Compound; Case; Method; Remark; Result
bare TiN(100); "surface Ti atom (bonded to H and 5 N; 0.1 Å above the adsorbate-free surface's top heavy atom) beside the adsorbed product of the step H2S → SH* + H* (H2S dissociates at a bond to H), coverage 0.86 per nm²"; PBEsol ΔSCF on r2SCAN+rVV10 geometries; "its lab check passed, but had no case like this; its calibration, in a metal, may not carry over; the product may have lower forms"; Ti 2p3/2 binding energy (referenced to the Fermi level, calibrated to one measured line) 454.89 eV
TiN(001)/m-HfO2(010)/TiN(001) stack; "Ti atom (bonded to 5 N at 1.97 to 2.12 Å and 1 F at 2.37 Å; bonded to the added F; 2.2 Å into the electrode from the electrode's outer plane) at interstitial F (2.3 Å into the electrode from the electrode's outer plane) in a stack"; r2SCAN ΔSCF; "atoms' shifts narrowly missed their lab check; one small model of the interface; the stack has a lower, rebuilt form; includes a wider rearrangement of the stack; atoms move off their sites"; "Ti 2p3/2 BE (vs. E_F, calibrated to one measured line) 454.77 eV; ΔBE of Ti 2p (reference: mean line inside the electrode, defect absent) -0.32 eV"
TiO2(101) (anatase, clean surface); "surface Ti atom (bonded to 5 O, and to F of the adsorbate; 0.7 Å below the adsorbate-free surface's top heavy atom; one of 2 alike) beside intact adsorbed SiF4, coverage = 0.86/nm2"; r2SCAN ΔSCF on r2SCAN+rVV10 geometries; "its lab check passed, but had no case like this; its calibration, in a metal, may not carry over; at best metastable, as a reacted form is lower; less sure for a transition metal in a compound"; Ti 2p3/2 core-level binding energy (CLBE, from the surface's pre-adsorption vacuum level, aligned to one measured peak) 463.44 eV
bare C54-TiSi2(001); "surface Ti atom (bonded to 8 Si, and to S of the adsorbate; 0.1 Å below the adsorbate-free surface's top heavy atom) beside adsorbed atomic S, coverage 0.64 per nm²"; r2SCAN ΔSCF on r2SCAN+rVV10 geometries; "its lab check passed, but had no case like this; the thin slab distorts; the surface is metastable, as it has a lower form; its calibration, in a metal, may not carry over"; Ti 2p3/2 binding energy (referenced to the Fermi level, calibrated to one measured line) 453.77 eV
bare Ti(0001); "surface Ti atom (bonded to H and 9 Ti, and to N, C and Si of the adsorbate; 0.3 Å above the adsorbate-free surface's top heavy atom) beside reacted SiMe2(NMe2)2 (split into C4H10NSi (on Ti), 2 × H (on Ti) and C2H6N (on Ti)), coverage 0.84 per nm²"; PBEsol ΔSCF on r2SCAN+rVV10 geometries; "its lab check passed, but had no case like this; other products may be lower"; "Ti 2p3/2 binding energy (referenced to the Fermi level, calibrated to one measured line) 453.99 eV; binding energy offset of the titanium 2p3/2 photoemission peak from the substrate's own peak 0.26 eV"